DFT results

When a freestanding sheet of monoclinic TaPtS2Se2 (space group No. 8) (1 monolayer) is calculated with r²SCAN+D3(BJ) (remark: doubtful), the WF is 4.81 eV.